Computed values

## an adlayer of tmeda on Si-terminated NiSi2(111), 1.15 nm² cell, tmeda: tetramethylethylenediamine
optB88-vdW//rev-vdW-DF2 results
remark: not checked against measurements; lies above a mixture of thinner and denser layers in rev-vdW-DF2
ΔE_ads per adsorbate (mean, 1.7 nm^-2, negative = exothermic): -1.40 eV

## gas-phase conversion of MoO2Cl2 to MoO2(CH3O)Cl via protonolysis by CH3OH with release of HCl
r2SCAN-D4//ωB97X-D3(BJ) results
remark: the same calculation in ωB97M-V missed its lab check on activation energies
activation enthalpy at 298 K relative to the separated reactants on the singlet surface: 15.1 kJ mol⁻¹

## gas-phase dissociation Cu(OAc)2⁻ (rearranged) → Cu(OAc) + OAc⁻
ωB97M-V//ωB97X-D3(BJ) results
remark: not checked against measurements; the double hybrid and the other functionals disagree
ΔE_diss(0 K): 2.85 eV

## cubic Al (space group #225), in shear on (111) along [1-10], other stresses relaxed
r2SCAN results
remark: past the first instability in r2SCAN
smallest aluminum–aluminum separation at maximum stress between atoms that were neighbours at zero strain: 2.73 Å
maximum Al-Al distance at maximum stress among pairs that are neighbors at zero strain: 3.13 Å

## amorphous InGaZnO_x (In/Ga/Zn molar ratio 1/2/1), metal atom (of those within 4 Å) whose 1s level changes most at an O vacancy (charge +2)
HSE06 on r2SCAN geometries results
remark: such values missed their lab check; a learned potential made the glass; some sites include a lasting rearrangement of the glass
maximum magnitude of C_Q(⁷¹Ga) over 7 such Ga sites: 53.1 MHz
1σ width of the distribution of ⁷¹Ga quadrupolar coupling magnitudes C_Q over 7 sites where that atom is gallium: 15.8 MHz

## AlI3* → AlI2* + I* on the Al-terminated Al3Ta(110) surface
RPBE//rev-vdW-DF2 results
activation barrier relative to the adsorbed reactant: 0.24 eV
transition-state energy relative to the gas-phase reactant: -1.33 eV

## SiF3 on Si-terminated tetragonal MoSi2(112)
r2SCAN+rVV10//rev-vdW-DF2 results
remark: the same calculation in rev-vdW-DF2 missed its lab check
formation energy w.r.t. HF(g) + SiH4(g) + H2(g): -4.94 eV

## (0001) surface of β-Si3N4 bearing 6.0 chlorine atoms and 6.0 NH groups per square nanometer, reaction aniline → NHPh* + H* (by N-H scission, opening one of the surface's Si-N bonds), 1.50 nm² cell, gas at 10 Pa
transition-state theory on ωB97M-V//r2SCAN+rVV10 results
remark: r2SCAN+rVV10 missed its lab check on sticking probabilities; a higher saddle may lie on the way; the product can fall back, so it assumes a further step that takes 1 s; with estimated vibrations
log10 of the net turnover frequency in s⁻¹ at 150 °C, neglecting competing reactions: -30.2
log10 of the net turnover frequency in s⁻¹ at 250 °C, neglecting competing reactions: -24.8
log10 of the net turnover frequency in s⁻¹ at 350 °C, neglecting competing reactions: -22.4
log10 of the net turnover frequency in s⁻¹ at 450 °C, neglecting competing reactions: -21.3

## amorphous In-Zn oxide (In:Zn = 2:1), O atom (bonded to 4 In; 3.74 Å from the defect) at an O vacancy (charge 0; the missing O was bonded to 3 In; nearest metals In at 1.4 Å, In at 2.1 Å, In at 2.4 Å, In at 3.3 Å and In at 3.3 Å)
r2SCAN results
remark: such values missed their lab check; a learned potential made the glass
¹⁷O QCC (C_Q): -2.00 MHz
quadrupolar asymmetry parameter ηQ: 0.66

## gas-phase reaction TiBr4 + H2 → TiHBr3 + HBr
PBE0-D3(BJ) results
magnitude of the imaginary frequency at the transition state: 76 cm⁻¹
breaking H-H bond length in the transition state: 1.406 Å
Ti···Br separation in the TS structure for the bond undergoing scission: 3.277 Å
dTS(Br-H), forming bond: 1.479 Å
dTS(Ti-H), forming bond: 1.703 Å

## Si, interstitial F diffusion, path: the lowest for long-range travel, charge -1
PBEsol results
remark: the same calculation in r2SCAN missed its lab check
ΔP_min, lowest principal value of the transition-state elastic dipole tensor less the orientational average of the ground-state one (P > 0 for expansion): -6.5 eV
second-largest eigenvalue of the migration dipole tensor P_sad − ⟨Pgs⟩, ground state averaged over its orientations, positive sign for dilation: 3.7 eV
highest principal value of the activation elastic dipole tensor (saddle point minus orientation-averaged ground state, positive for expansion): 3.7 eV

## pristine NiAl (110) facet, C atom (bonded to 3 H and C; 4.0 Å above the adsorbate-free surface's top heavy atom) of intact adsorbed iPrOH, coverage 1.08 per nm²
RPBE ΔSCF on r2SCAN+rVV10 geometries results
remark: its lab check passed, but had no case like this; the hole is probably overscreened in this small cell; a charge-transfer final state, so the main line may lie higher
Fermi-referenced C 1s XPS binding energy calibrated to a single measured peak: 286.00 eV

## isolated neutral Fe–Cs diatomic system, lowest electronic state found, relative to the separate atoms
scalar-relativistic MP2 results
remark: not checked against measurements
interaction energy at a separation of 0.9 Å: 252.9 eV
interaction energy at a separation of 1 Å: 155.0 eV
interaction energy at a separation of 1.1 Å: 97.76 eV
interaction energy at a separation of 1.2 Å: 63.27 eV
interaction energy at a separation of 1.3 Å: 39.73 eV
interaction energy at a separation of 2 Å: 2.104 eV

## pristine (-111) facet of m-HfO2, N atom (bonded to 2 C and Hf, and to Hf of the surface; one of 2 alike) of intact adsorbed Hf(NEtMe)4, coverage 0.76 per nm²
r2SCAN ΔSCF on r2SCAN+rVV10 geometries results
remark: its lab check passed, but had no case like this
N 1s binding energy (referenced to the vacuum level of the adsorbate-free surface, calibrated to one measured line): 402.71 eV

## low-density amorphous InGaZnO4 (5.53 g/cm³), Ga atom (bonded to 4 O; 3.87 Å from the defect) at interstitial H (charge -1; as H on metal; nearest metals Ga at 1.6 Å, In at 2.5 Å, In at 2.5 Å, Zn at 2.6 Å and Ga at 2.6 Å)
LAK on r2SCAN geometries results
remark: such values missed their lab check; a learned potential made the glass; usually not the lowest form at this charge
⁷¹Ga QCC (C_Q): 20.2 MHz

## amorphous In-Ga-Zn oxide (In:Ga:Zn = 2:2:1), O atom (bonded to 2 In and 1 Ga at 1.81 to 2.13 Å) (the higher in coupling of 2 such), defect-free, quenched sample 3
r2SCAN results
remark: such values missed their lab check; a learned potential made the glass
¹⁷O QCC (C_Q): 5.75 MHz
quadrupolar asymmetry parameter ηQ: 0.30

## rock-salt YS, r2SCAN structure
r2SCAN + Boltzmann transport with a constant mean free path results
remark: this method missed its lab check
ordinary Hall coefficient R0 in the weak-field limit at 295 K (negative for electron-like carriers): -2.10 ×10⁻¹⁰ m³/C

## non-crystalline TiO2 with 4.1 surface OH groups per square nanometer, reaction O-H* + HfCl4 → O-HfCl3* + HCl, 1.46 nm² cell
ωB97M-V//r2SCAN+rVV10 results
remark: r2SCAN+rVV10 missed its lab check on barriers; one patch of a glass that a learned potential made
reaction barrier from the adsorbed state: 0.78 eV
transition-state energy referenced to the reactants at infinite separation: -1.44 eV

## Co-doped polar orthorhombic ZrO2 (Pca2₁) with Co on 3.12% of cation sites and charge-compensating vacancies on 1.56% of O sites, stress-free, one quasi-random Zr31CoO63 cell
HSE06 results
remark: the cell is held, and may deform if free
⟨ε^S⟩, static relative permittivity: 24.7
static dielectric tensor component ε11 at fixed strain, with 1 along the long axis a: 20.8
strain-clamped static dielectric constant εbb: 26.1
static dielectric constant along the polar c axis at fixed strain: 27.1

## WSi2, step edge parallel to [001] between (110) terraces, C11b structure, unreconstructed, one layer high, from the vicinal (310) surface with terraces 4.5 Å wide, for the W atom with 6 neighbours within 3.13 Å
PBEsol results
outward relaxation perpendicular to the vicinal surface relative to the bulk-terminated position: -0.17 Å
mean bond-length relaxation (d − d_bulk)/d_bulk: -3.4 %
occupied d-band center relative to the Fermi level: -2.25 eV

## Ni (space group Fm-3m), in tension along [110], other stresses relaxed
PBEsol results
true tensile stress at 1% strain: 2.77 GPa
true tensile stress at 2.5% strain: 6.11 GPa
true tensile stress at 5% strain: 9.78 GPa
true tensile stress at 6.2% strain: 10.8 GPa
true tensile stress at 7.5% strain: 11.5 GPa
true tensile stress at 8.5% strain: 11.5 GPa

## gas-phase electron-impact dissociative ionization NH3 + e⁻ → H⁺ + NH2 + 2e⁻
B2GP-PLYP-D3(BJ)//ωB97X-D3(BJ) results
remark: this method's mean absolute error is over its lab check's limit
thermodynamic threshold energy at 0 K: 18.03 eV

## interstitial H atom close to the interface of amorphous HfO2 with single-layer WSe2, 6.7 Å into the amorphous HfO2 from interface 2, bonded to 1 O at charge +1, bonded to 2 Hf at charge -1
HSE06+D3(BJ) results
remark: one site in one model
net magnetic moment (spin only) in charge state +1: 0.00 μB
length of the shortest bond formed by the H atom, with O, charge state +1: 0.986 Å
IAO atomic charge of H for the defect in charge state +1: 0.36 e

## N on O's site in amorphous In-Zn oxide (In:Zn = 5:1), at an O site originally bonded to In at 2.04 Å, In at 2.07 Å, In at 2.11 Å
DD-PBE0 results
remark: a learned potential made the glass; not checked against measurements, and a related check on crystals missed; one site in one model
energy of reaction of ½N2 with the oxygen vacancy of charge 0 to give a filled site of charge -1 (Fermi level at the bottom of the conduction band, negative if energetically favourable): 1.62 eV
energy of reaction of ½N2 with the oxygen vacancy of charge +2 to give a filled site of charge -1 (Fermi level at the bottom of the conduction band, negative if energetically favourable): 1.26 eV